gaseous MoCl(OH) (name: chloro(hydroxo)molybdenum) was studied in G0W0@ωB97X-D3(BJ)//ωB97X-D3(BJ) (remark: not checked against measurements), where its ionisation energy of occupied level 13, counted from the highest, degenerate levels grouped equals 16.9 eV, its ionisation energy of occupied level 14, counted from the highest, degenerate levels grouped equals 24.0 eV and its ionisation energy of occupied level 15, counted from the highest, degenerate levels grouped equals 30.4 eV.
Within G0W0@ωB97X-D3(BJ)//ωB97X-D3(BJ), gaseous Si(OMe)3(OtBu) (name: (tert-butoxy)trimethoxysilane) is found to have an ionisation energy of occupied level 13, counted from the highest, degenerate levels grouped of 15.4 eV, an ionisation energy of occupied level 14, counted from the highest, degenerate levels grouped of 15.6 eV, an ionisation energy of occupied level 15, counted from the highest, degenerate levels grouped of 15.8 eV, an ionisation energy of occupied level 16, counted from the highest, degenerate levels grouped of 16.3 eV, an ionisation energy of occupied level 17, counted from the highest, degenerate levels grouped of 16.6 eV and an ionisation energy of occupied level 18, counted from the highest, degenerate levels grouped of 17.6 eV.
gaseous InMe(Me-amd) (name: (N,N'-dimethylacetamidinato)(methyl)indium) was studied in G0W0@ωB97X-D3(BJ)//ωB97X-D3(BJ) (remark: not checked against measurements), where its ionisation energy of occupied level 13, counted from the highest, degenerate levels grouped equals 14.7 eV, its ionisation energy of occupied level 14, counted from the highest, degenerate levels grouped equals 15.6 eV, its ionisation energy of occupied level 15, counted from the highest, degenerate levels grouped equals 16.2 eV, its ionisation energy of occupied level 16, counted from the highest, degenerate levels grouped equals 16.2 eV, its ionisation energy of occupied level 17, counted from the highest, degenerate levels grouped equals 17.2 eV and its ionisation energy of occupied level 18, counted from the highest, degenerate levels grouped equals 21.1 eV.
Within G0W0@ωB97X-D3(BJ)//ωB97X-D3(BJ), gaseous Nb(NtBu)Cl2 (name: (tert-butylimido)dichloroniobium) (remark: not checked against measurements) is found to have an ionisation energy of occupied level 13, counted from the highest, degenerate levels grouped of 15.8 eV, an ionisation energy of occupied level 14, counted from the highest, degenerate levels grouped of 18.0 eV, an ionisation energy of occupied level 15, counted from the highest, degenerate levels grouped of 22.7 eV, an ionisation energy of occupied level 16, counted from the highest, degenerate levels grouped of 23.2 eV, an ionisation energy of occupied level 17, counted from the highest, degenerate levels grouped of 24.2 eV and an ionisation energy of occupied level 18, counted from the highest, degenerate levels grouped of 27.0 eV.
gaseous TaCl4(NSi2H6) (name: tetrachloro(disilylamido)tantalum) was studied in G0W0@ωB97X-D3(BJ)//ωB97X-D3(BJ) (remark: not checked against measurements), where its ionisation energy of occupied level 13, counted from the highest, degenerate levels grouped equals 14.4 eV, its ionisation energy of occupied level 14, counted from the highest, degenerate levels grouped equals 14.5 eV, its ionisation energy of occupied level 15, counted from the highest, degenerate levels grouped equals 15.0 eV, its ionisation energy of occupied level 16, counted from the highest, degenerate levels grouped equals 18.1 eV, its ionisation energy of occupied level 17, counted from the highest, degenerate levels grouped equals 19.1 eV and its ionisation energy of occupied level 18, counted from the highest, degenerate levels grouped equals 24.6 eV.
Within G0W0@ωB97X-D3(BJ)//ωB97X-D3(BJ), gaseous GeMe2Cl (name: chlorodimethylgermanium) (remark: not checked against measurements) is found to have an ionisation energy of occupied level 13, counted from the highest, degenerate levels grouped of 22.6 eV, an ionisation energy of occupied level 14, counted from the highest, degenerate levels grouped of 23.0 eV and an ionisation energy of occupied level 15, counted from the highest, degenerate levels grouped of 24.5 eV.
gaseous dioxane (name: 1,4-dioxane) was studied in G0W0@ωB97X-D3(BJ)//ωB97X-D3(BJ) (remark: not checked against measurements), where its ionisation energy of occupied level 13, counted from the highest, degenerate levels grouped equals 21.8 eV, its ionisation energy of occupied level 14, counted from the highest, degenerate levels grouped equals 22.7 eV, its ionisation energy of occupied level 15, counted from the highest, degenerate levels grouped equals 25.1 eV, its ionisation energy of occupied level 16, counted from the highest, degenerate levels grouped equals 31.4 eV and its ionisation energy of occupied level 17, counted from the highest, degenerate levels grouped equals 32.5 eV.
Within G0W0@ωB97X-D3(BJ)//ωB97X-D3(BJ), gaseous Mo(NtBu)Me2 (name: (tert-butylimido)dimethylmolybdenum) (remark: not checked against measurements) is found to have an ionisation energy of occupied level 13, counted from the highest, degenerate levels grouped of 13.6 eV, an ionisation energy of occupied level 14, counted from the highest, degenerate levels grouped of 14.0 eV, an ionisation energy of occupied level 15, counted from the highest, degenerate levels grouped of 15.3 eV, an ionisation energy of occupied level 16, counted from the highest, degenerate levels grouped of 15.6 eV, an ionisation energy of occupied level 17, counted from the highest, degenerate levels grouped of 17.7 eV and an ionisation energy of occupied level 18, counted from the highest, degenerate levels grouped of 21.2 eV.
Within G0W0@ωB97X-D3(BJ)//ωB97X-D3(BJ), gaseous NiOF (name: fluorooxonickel) (remark: not checked against measurements) is found to have an ionisation energy of occupied level 13, counted from the highest, degenerate levels grouped of 14.4 eV, an ionisation energy of occupied level 14, counted from the highest, degenerate levels grouped of 15.7 eV, an ionisation energy of occupied level 15, counted from the highest, degenerate levels grouped of 16.4 eV, an ionisation energy of occupied level 16, counted from the highest, degenerate levels grouped of 17.2 eV, an ionisation energy of occupied level 17, counted from the highest, degenerate levels grouped of 28.5 eV and an ionisation energy of occupied level 18, counted from the highest, degenerate levels grouped of 31.0 eV.
Within G0W0@ωB97X-D3(BJ)//ωB97X-D3(BJ), gaseous Ir(SiH3)(CO)3 (name: tricarbonyl(silyl)iridium) (remark: not checked against measurements) is found to have an ionisation energy of occupied level 13, counted from the highest, degenerate levels grouped of 17.9 eV, an ionisation energy of occupied level 14, counted from the highest, degenerate levels grouped of 19.5 eV, an ionisation energy of occupied level 15, counted from the highest, degenerate levels grouped of 20.2 eV and an ionisation energy of occupied level 16, counted from the highest, degenerate levels grouped of 35.4 eV.
Within G0W0@ωB97X-D3(BJ)//ωB97X-D3(BJ), gaseous AsMe2(OtBu) (name: (tert-butoxy)dimethylarsine) is found to have an ionisation energy of occupied level 13, counted from the highest, degenerate levels grouped of 17.3 eV and an ionisation energy of occupied level 14, counted from the highest, degenerate levels grouped of 19.0 eV.
gaseous Ru(chd)(CO) (name: carbonyl(1,3-cyclohexadiene)ruthenium) was studied in G0W0@ωB97X-D3(BJ)//ωB97X-D3(BJ) (remark: not checked against measurements), where its ionisation energy of occupied level 13, counted from the highest, degenerate levels grouped equals 15.5 eV, its ionisation energy of occupied level 14, counted from the highest, degenerate levels grouped equals 16.5 eV, its ionisation energy of occupied level 15, counted from the highest, degenerate levels grouped equals 17.1 eV, its ionisation energy of occupied level 16, counted from the highest, degenerate levels grouped equals 17.8 eV, its ionisation energy of occupied level 17, counted from the highest, degenerate levels grouped equals 19.7 eV and its ionisation energy of occupied level 18, counted from the highest, degenerate levels grouped equals 23.1 eV.
Within G0W0@ωB97X-D3(BJ)//ωB97X-D3(BJ), gaseous NiOI (name: iodooxonickel) (remark: not checked against measurements) is found to have an ionisation energy of occupied level 13, counted from the highest, degenerate levels grouped of 14.1 eV, an ionisation energy of occupied level 14, counted from the highest, degenerate levels grouped of 15.6 eV, an ionisation energy of occupied level 15, counted from the highest, degenerate levels grouped of 15.9 eV, an ionisation energy of occupied level 16, counted from the highest, degenerate levels grouped of 16.3 eV, an ionisation energy of occupied level 17, counted from the highest, degenerate levels grouped of 21.0 eV and an ionisation energy of occupied level 18, counted from the highest, degenerate levels grouped of 21.1 eV.
gaseous RuO3F (name: fluorotrioxoruthenium) was studied in G0W0@ωB97X-D3(BJ)//ωB97X-D3(BJ) (remark: not checked against measurements), where its ionisation energy of occupied level 13, counted from the highest, degenerate levels grouped equals 29.4 eV, its ionisation energy of occupied level 14, counted from the highest, degenerate levels grouped equals 30.5 eV and its ionisation energy of occupied level 15, counted from the highest, degenerate levels grouped equals 36.4 eV.
Within G0W0@ωB97X-D3(BJ)//ωB97X-D3(BJ), gaseous SCl3 (name: sulfur trichloride) (remark: not checked against measurements) is found to have an ionisation energy of occupied level 13, counted from the highest, degenerate levels grouped of 21.6 eV, an ionisation energy of occupied level 14, counted from the highest, degenerate levels grouped of 22.1 eV, an ionisation energy of occupied level 15, counted from the highest, degenerate levels grouped of 25.4 eV, an ionisation energy of occupied level 16, counted from the highest, degenerate levels grouped of 25.8 eV and an ionisation energy of occupied level 17, counted from the highest, degenerate levels grouped of 28.5 eV.
Within G0W0@ωB97X-D3(BJ)//ωB97X-D3(BJ), gaseous AsCl2(OiPr) (name: dichloro(isopropoxy)arsine) is found to have an ionisation energy of occupied level 13, counted from the highest, degenerate levels grouped of 15.8 eV, an ionisation energy of occupied level 14, counted from the highest, degenerate levels grouped of 16.7 eV and an ionisation energy of occupied level 15, counted from the highest, degenerate levels grouped of 19.1 eV.